DFT results

Q: What does HSE06+D3 give for carbon (C) (Immm, no. 71)?
A: The net magnetic moment is 0.00 μB per atom.

Q: What does PBEsol give for a (110)-oriented surface of full-Heusler TiFe2Si (spin polarization neglected)?
A: The surface energy is 2.97 J/m².

Task: estimate the r2SCAN result for V3O4 (Fd-3m, no. 227).
Answer: formation energy -2.55 eV per atom

Q: What does r2SCAN give for GaFeBSe4 (I-4, no. 82)?
A: The formation energy is -0.38 eV per atom.

Task: estimate the r2SCAN+rVV10 result for LiKSbH (P4/nmm, no. 129).
Answer: formation energy -0.41 eV per atom

Q: What does HSE06 give for ZrPbBa3O7 (I4mm, no. 107)?
A: The computed band gap is 2.52 eV.

Task: estimate the r2SCAN result for the (001) surface of HfGa (Cmcm).
Answer: work function 4.29 eV

Q: What does HSE06 give for Mg2GaGe2P5 (C2221)?
A: The computed band gap is 2.08 eV.

Task: estimate the r2SCAN+rVV10 result for wurtzite Ge0.5Si0.5 (P63mc, no. 186).
Answer: bulk modulus 86 GPa

Q: What does HSE06 give for Be2RuH6 (C2/m, no. 12)?
A: The computed band gap is 4.14 eV.

Q: What does r2SCAN+rVV10 give for Al2IrMg (Fm-3m, no. 225)?
A: The net magnetic moment is 0.00 μB per atom.

Task: estimate the r2SCAN result for Nb7TiN12 (Pmm2, no. 25).
Answer: volume 10.2 Å³ per atom